First-principles data

With MACE-MPA-0 (machine-learned potential), we obtain for Al4GeSb2Te (I-42m) an E_form of -0.15 eV atom⁻¹.